Computed values

DFT-r2SCAN gives Ca1 F6 Ge1 [R$\bar{3}$] a cell volume per atom of 14 Å^3/atom.